According to r2SCAN-D4/SMD//B3LYP-D4, acidic In–O hydrolysis (cluster: In(OH)F(H2O)-OIn(OH)2(H2O), model for: In2O3, etchant: aq. H3O⁺) (microsolvated by 3 additional H2O, c(etchant) = 1 mol/L, bond hydrolysis) (remark: this method missed its lab check; includes the metal's uptake of water; the metal may hold too few waters; forms with a further bridge, which can be much lower, were left out) has a Gibbs energy of the reactant complex relative to the separated reactants (25 °C) of -101.2 kJ/mol, a Gibbs energy of the transition state relative to the separated reactants (In-O breaks, 25 °C) of -61.9 kJ/mol and a Gibbs energy of the product complex relative to the separated reactants (25 °C) of -78.7 kJ/mol.
At the rev-vdW-DF2 on r2SCAN+rVV10 geometries level, one Cr atom adsorbed on 4% biaxially tensile-strained free-standing pristine monolayer 1H-MoS2 (remark: the same calculation in r2SCAN+rVV10 missed its lab check) shows a binding energy (at its deepest site, against the free atom, positive if bound) of 1.78 eV and an energy relative to the free atom (at the transition state for passing through) of -0.44 eV.
According to r2SCAN ΔSCF on r2SCAN+rVV10 geometries, an O atom (bonded to C and Si of the surface) of adsorbed atomic O on (000-1) face of SiC (4H polytype) in which every outermost carbon atom carries one hydrogen atom (adsorbate coverage of 1.02 per nm²) (remark: at best metastable, as a reacted form is lower; a bond of the surface opens) has a core-level O 1s binding energy (from the vacuum level of the adsorbate-free surface, calibrated to one measured line) of 534.64 eV.
According to r2SCAN on HSE06 geometries, Y substituting for Al next to a vacant Al site in 2H-aluminium nitride (charge -1, spin 1, about Cs symmetry, nucleus: Al with 4 N at 1.78 to 1.92 Å, 3.14 Å from the atom with the most spin, mean of 2 alike) (remark: the isotropic part lacks core polarization) has an isotropic ²⁷Al hyperfine coupling a of -3.96 MHz and an axial ²⁷Al hyperfine coupling b (A∥ = a + 2b) of 0.38 MHz.